BiIn$_{2}$Ni$_{8}$ (P4/mmm, no. 123), neutral nickel vacancy ($\mathrm{V_{Ni}}$) (site 3 of 3), simulation box of 44 atoms | BEEF-vdW | N(E) within ~0.4 eV of E$_{F}$: 1.029 states/eV per atom
Al$_{3}$CoCuHf$_{3}$Rh (P$\bar{6}$, no. 174), neutral hafnium vacancy ($\mathrm{V_{Hf}}$), simulation box of 27 atoms | HSE06 hybrid DFT | N(E) within ~0.4 eV of E$_{F}$: 0.384 states/eV per atom
Sc2FeSiGe (C2/m) | DFT-LDA | N(E) within ~0.4 eV of E$_{F}$: 0.689 states/eV per atom
BaO$_{3}$Sc (Pm$\bar{3}$m, no. 221), indium at the scandium position ($\mathrm{In_{Sc}}$), 1/8 substitution | GGA-PBEsol | N(E) within ~0.4 eV of E$_{F}$: 0.932 states/eV per atom
CaCu$_{4}$P$_{2}$ (P4$_{2}$/mnm, no. 136) | GGA-PBEsol | N(E) within ~0.4 eV of E$_{F}$: 0.213 states/eV per atom
AlAu$_{2}$GaY (P4/nmm, no. 129) | HSEsol | N(E) within ~0.4 eV of E$_{F}$: 0.369 states/eV per atom
Ag$_{2}$CaF$_{8}$Zn (C2/m, no. 12) | r2SCAN+D3(BJ) | N(E) within ~0.4 eV of E$_{F}$: 0.408 states/eV per atom
C$_{2}$Nb$_{3}$P$_{2}$Ti (P3m1, no. 156), sulfur at the phosphorus position ($\mathrm{S_{P}}$) (next to 3 Nb and 3 Ti), 1/8 substitution | GGA-PBEsol | N(E) within ~0.4 eV of E$_{F}$: 0.306 states/eV per atom
HfZrGe2 (Pmc21), Pb substituting for Ge (next to 2 Ge, 4 Hf and 3 Zr), 1 in 16 | r2SCAN meta-GGA | N(E) within ~0.4 eV of E$_{F}$: 0.293 states/eV per atom
iron distannide (I4/mcm, no. 140), niobium at the iron position ($\mathrm{Nb_{Fe}}$), x_Nb = 25% | HSE06 hybrid DFT (remark: not the ground state) | N(E) within ~0.4 eV of E$_{F}$: 0.409 states/eV per atom | spin polarization around the Fermi energy: 12.91 % | net magnetic moment of the simulation cell (spin only): 6.824 μB | largest local spin magnetic moment μ$_{spin}$: 2.973 μB
FeGa (R-3m), In substituting for Ga (site 1 of 3), 1 in 13 | HSE06 hybrid DFT | N(E) within ~0.4 eV of E$_{F}$: 0.266 states/eV per atom | spin polarization around the Fermi energy: -26.85 % | net magnetic moment of the simulation cell (spin only): 32.36 μB | largest local spin magnetic moment μ$_{spin}$: 2.885 μB
AsLa$_{4}$Te$_{7}$ (P$\bar{4}$m2, no. 115), neutral interstitial hydrogen ($\mathrm{H_{i}}$), simulation box of 24 atoms | HSE03 | N(E) within ~0.4 eV of E$_{F}$: 0.206 states/eV per atom